First-principles data

InS4Tl5 (C2/m), nanosheet, 1 layer | HSEsol | calculated min. direct gap: 1.773 eV
CaInClBr2 (Cmcm), (110) surface, 12.2 Å film | SOGGA | calculated min. direct gap: 2.924 eV
(100) CdS3Zn2 surface (Imm2), 5.8 Å film | r²SCAN+D4 | calculated min. direct gap: 2.591 eV
RbSbO2 (C2/c), (001) surface, 7.0 Å film | DFT-PBEsol | calculated min. direct gap: 2.215 eV
(100) ClO2SbSr surface (Cmcm), 8.5 Å film | HSE12 | calculated min. direct gap: 3.119 eV
ZnSnAsSb (Cc), (010) surface, 4.3 Å film | DFT-HSE06 | calculated min. direct gap: 1.504 eV
MgZn3O4, (100) film, about 11 Å thick, with Cd for the outermost Zn | HSE12 | calculated min. direct gap: 2.938 eV
SrCuAs, (11-20) film, about 8 Å thick (on the ordered crystal's own axes), with Sb for the outermost As | DFT-HSE06 | calculated min. direct gap: 0.330 eV